First-principles data

compound  symmetry  system  functional  volume [Å³/atom]
Al3O6Y  R3, rhombohedral  [0001] axis strained uniaxially by +1.6%  DFT (PBEsol)  9.7
Ni9GaAl2  P4/mmm  +3% uniaxial strain along [100]  SevenNet-l3i5 (machine-learned potential)  11.4